[DFT-PBEsol] CN4SiSr2 (No. 12), Ga_Si defect, on 1 of 4 sublattice sites: net spin magnetization integrated over the cell = 0.998 μB, maximum site-projected spin moment = 0.246 μB
[DFT-PBEsol] FeGa5 (I4/mcm), Al substituting for Fe, 1 in 8 (remark: doubtful): net spin magnetization integrated over the cell = 1.934 μB
[DFT-PBEsol] rock-salt CaO, Ge_O defect, 6.25% Ge substitution: net spin magnetization integrated over the cell = 2 μB, maximum site-projected spin moment = 0.791 μB
[DFT-PBEsol] wurtsalt ZnZrN2 (P3m1), Si substituting for N (6-fold site), 1 in 18: net spin magnetization integrated over the cell = 1 μB, maximum site-projected spin moment = 0.240 μB
[DFT-r2SCAN] BeCu2I4 (I-42m), Pt substituting for Cu, 1 in 10: net spin magnetization integrated over the cell = 1 μB, maximum site-projected spin moment = 0.480 μB
[N12] In6TeS2Se3 (P3m1), P substituting for S (site 1 of 2), 25% P (remark: doubtful): net spin magnetization integrated over the cell = 0.166 μB, maximum site-projected spin moment = 0.038 μB
[BLYP] β-BaO14P4V2, Sn_V defect, on 1 of 4 sublattice sites: net spin magnetization integrated over the cell = 7 μB, maximum site-projected spin moment = 2.093 μB
[DFT (LDA)] alpha-Mg3N2, Br_N defect (site 2 of 2), on 1 of 16 sublattice sites (remark: doubtful): net spin magnetization integrated over the cell = 0.442 μB, maximum site-projected spin moment = 0.043 μB
[DFT-r2SCAN] Ag2Cr3S8Ta (No. 166), Cr_Ag× defect, 28-atom simulation cell: net spin magnetization integrated over the cell = 22.98 μB, maximum site-projected spin moment = 3.603 μB
[TASK] Al2BiLaO6 (No. 146), Ti_Bi defect, on 1 of 4 sublattice sites: net spin magnetization integrated over the cell = 0.999 μB, maximum site-projected spin moment = 0.967 μB
[DFT-r2SCAN] Cr2GaS8Ti2 (No. 44), V_Ti× defect, 26-atom simulation cell: net spin magnetization integrated over the cell = 9.983 μB, maximum site-projected spin moment = 2.802 μB
[r2SCAN+rVV10] Br6MnRb4 (No. 167), H_i× defect, 44-atom simulation cell: net spin magnetization integrated over the cell = 19 μB, maximum site-projected spin moment = 4.636 μB
[r2SCAN+rVV10] Cl3NY2 (No. 60), V_Cl× defect (8-fold site), 24-atom simulation cell (remark: doubtful): net spin magnetization integrated over the cell = 0.111 μB, maximum site-projected spin moment = 0.005 μB
[DFT-PBEsol] Lu2MgO6Ti (No. 14), Fe_Ti defect, on 1 of 4 sublattice sites: net spin magnetization integrated over the cell = 2 μB, maximum site-projected spin moment = 1.645 μB
[DFT-r2SCAN] Li4N2Zn (No. 166), Li_Zn× defect, 28-atom simulation cell (remark: doubtful): net spin magnetization integrated over the cell = 0.480 μB, maximum site-projected spin moment = 0.092 μB
[DFT-r2SCAN] P2Si, Ge_P defect (site 2 of 4) in a sheet, on 1 of 32 sublattice sites: net spin magnetization integrated over the cell = 1 μB, maximum site-projected spin moment = 0.221 μB
[DFT (LDA)] Mo3W (No. 225), Fe_Mo defect (next to 4 Mo and 4 W), 8.33% Fe substitution (remark: doubtful: the moment doesn't fit the electron count, so bands are partly filled on this k-mesh): net spin magnetization integrated over the cell = 2.646 μB, maximum site-projected spin moment = 2.053 μB
[DFT-PBEsol] w-BN, Se_B defect, on 1 of 24 sublattice sites: net spin magnetization integrated over the cell = 1 μB, maximum site-projected spin moment = 0.184 μB
[SCAN+rVV10] AlIn5P6 (No. 25), Al_P× defect (site 3 of 4), 24-atom simulation cell (remark: doubtful: the moment doesn't fit the electron count, so bands are partly filled on this k-mesh): net spin magnetization integrated over the cell = 1.178 μB, maximum site-projected spin moment = 0.094 μB
[AM05] brownmillerite Al2Ca2O5, Se_Al defect (4-fold site), on 1 of 8 sublattice sites: net spin magnetization integrated over the cell = 0.999 μB, maximum site-projected spin moment = 0.361 μB
[DFT-r2SCAN] CrF6InSc (No. 5), V_F× defect (site 3 of 3), 27-atom simulation cell: net spin magnetization integrated over the cell = 13 μB, maximum site-projected spin moment = 3.495 μB
[optB86b-vdW] open-framework Si (Si24) (Cmcm), Ir substituting for Si (site 3 of 3), 1 in 60 (remark: doubtful: the moment doesn't fit the electron count, so bands are partly filled on this k-mesh): net spin magnetization integrated over the cell = 0.545 μB, maximum site-projected spin moment = 0.110 μB
[r2SCAN+rVV10] CuIn3P2S2 (P-4m2), Bi substituting for S, 1 in 8 (remark: doubtful): net spin magnetization integrated over the cell = 0.333 μB, maximum site-projected spin moment = 0.066 μB
[r2SCAN+D4] BiGaO3 (No. 14), V_Ga× defect, 40-atom simulation cell: net spin magnetization integrated over the cell = 1 μB, maximum site-projected spin moment = 0.199 μB
[DFT-PBEsol] jimboite (B2Mn3O6), N_O defect (site 2 of 2), on 1 of 24 sublattice sites (remark: not the ground state): net spin magnetization integrated over the cell = 59 μB, maximum site-projected spin moment = 4.296 μB
[rev-vdW-DF2] O2Si (No. 14), B_Si defect (site 3 of 4), on 1 of 16 sublattice sites: net spin magnetization integrated over the cell = 1 μB, maximum site-projected spin moment = 0.275 μB
[WC] 2H-BaNiO3 (P63/mmc), Se substituting for Ni, 1 in 6: net spin magnetization integrated over the cell = 2 μB, maximum site-projected spin moment = 0.671 μB
[DFT (LDA)] Cl6LiOs (No. 12), Li_Os× defect, 32-atom simulation cell: net spin magnetization integrated over the cell = 0.948 μB, maximum site-projected spin moment = 1.447 μB
[r2SCAN+D3(BJ)-ATM] AgAlO2 (Pna21), P substituting for O (3-fold site), 1 in 16: net spin magnetization integrated over the cell = 1 μB, maximum site-projected spin moment = 0.252 μB
[r2SCAN+rVV10] MnO6WZn2 (No. 146), Bi_Mn defect, on 1 of 4 sublattice sites (remark: not the ground state): net spin magnetization integrated over the cell = 14 μB, maximum site-projected spin moment = 4.241 μB
[MS1] YbMnSb2 (P4/nmm), neutral Sb vacancy (8-fold site), 32-atom cell (remark: doubtful; 4f moments left out): net spin magnetization integrated over the cell = 0.422 μB, maximum site-projected spin moment = 3.801 μB
[DFT-PBEsol] perovskite O3ScV, F_i× defect, 40-atom simulation cell: net spin magnetization integrated over the cell = 15 μB, maximum site-projected spin moment = 1.514 μB